Task: estimate the r2SCAN+rVV10 result for Ca2Mg2CuP3 in P63/mmc.
Answer: highest AO figure of merit for longitudinal acoustic waves 3.45 10⁻¹⁵ s³/kg, maximum Brillouin figure of merit n⁷p²/(ρv) 207 10⁻⁹ m² s/kg, pressure dependence of the mean index of refraction d⟨n⟩/dP 2.31 10⁻³ per GPa and largest stress-optical coefficient 14.86 per TPa

Task: estimate the r2SCAN, of the electrons alone, at long wavelengths result for Bi24O33(PO4)2 in No. 16.
Answer: birefringence 0.049 and RI 2.336

Task: estimate the r2SCAN+rVV10 result for BaMnSe2 in No. 62.
Answer: magnetic moment 0.00 μ_B/atom

Task: estimate the r²SCAN result for PrMg5 in No. 191 (remark: 4f moments left out).
Answer: magnetic moment 0.00 μ_B/atom

Task: estimate the a photodiode's simulation (drift-diffusion, with HSE06's gap and carriers and r2SCAN's spectrum) result for diamond cubic Si in Fd-3m.
Answer: bandwidth-efficiency product 0.00 GHz

Task: estimate the HSE result for MgZn2S3 in No. 36.
Answer: calculated smallest valence-to-conduction band separation at the same k-point 3.88 eV

Q: What does PBEsol with the coupling to phonons give for CaSn3 in No. 221?
A: The Sommerfeld constant γ is 3.48 mJ/(mol K²).

Q: What does r2SCANh give for Ag2HgGeTe3S in No. 1?
A: The magnetic moment is 0.00 μ_B/atom.

Task: estimate the r²SCAN result for CaAg10Al2 in No. 71.
Answer: mass density 8.13 g/cm^3, formation energy ΔE_cp relative to the most competing phases 28 meV atom⁻¹, E_coh 3.02 eV per atom and electronic DOS g(E_F) 0.33 per eV per atom

Q: What does r2SCAN+rVV10 give for the (01-18) surface of GeSb3Se6 in R3?
A: The surface energy per unit area is 0.25 J/m^2.

Task: estimate the r²SCAN result for the (110) surface of CsLa2Ti2NbO10 in P4mm.
Answer: surface energy per unit area 1.13 J/m^2

Q: What does strained cells' stresses (r2SCAN+U+rVV10) give for Ba2CuScO4 in P4/mmm?
A: The longitudinal elastic constant c_l (input to AMSET) is 150 GPa.